Simulation summary

1. CdZnTe2 in R3m, +2% uniaxial strain along [11-20]: DFT-PBE mean strain normal to the load axis -0.591 %